DFT results

According to PET-OMAD-S (machine-learned potential), In₃AlNSb₃ in Pmm2, orthorhombic has a formation energy from the elements of 0.12 eV/atom.